Simulation summary

Task: estimate the ωB97X-D3(BJ) result for gaseous Se2⁻ (doublet, anion of: diselenium).
Answer: Hirshfeld net atomic charge on each selenium -0.50 e and Hirshfeld spin population on each Se atom 0.50